Zr4CoN2 (space group Cmcm) by r2SCAN meta-GGA => K0 178 GPa
MgPtCd (space group #194) by r2SCAN meta-GGA => K0 104 GPa
VCoAs (space group Pnma) by r2SCAN meta-GGA => K0 171 GPa
Sc4Te3S2 (space group #12) by r2SCAN meta-GGA => K0 53 GPa
Sc5Rh2In4 (space group #55) by r2SCAN meta-GGA => K0 88 GPa
Al2SeO6 (space group #136) by r2SCAN meta-GGA => K0 232 GPa
GaSnSbO6 (space group #102) by r2SCAN meta-GGA => K0 213 GPa
CuGe7As8Te20 (space group #1) by r2SCAN+rVV10 => K0 34 GPa
Mg3InGaO6 (space group #160) by r2SCAN meta-GGA => K0 150 GPa
Li2Ta4O11 (space group #167) by r2SCAN meta-GGA => K0 170 GPa
Eu7Er8TaTe16 (space group #166) by r2SCAN+rVV10 => K0 57 GPa
K2PtAs2Se6 (space group P-3) by r2SCAN+rVV10 => K0 34 GPa
TlNd4Te3 (space group #139) by r2SCAN+rVV10 => K0 61 GPa
V5S8 (space group C2/m) by r2SCAN+rVV10 => K0 75 GPa
LiAlTiO4 (space group #74) by r2SCAN meta-GGA => K0 153 GPa
NiAs2O6 (space group #162) by r2SCAN meta-GGA => K0 177 GPa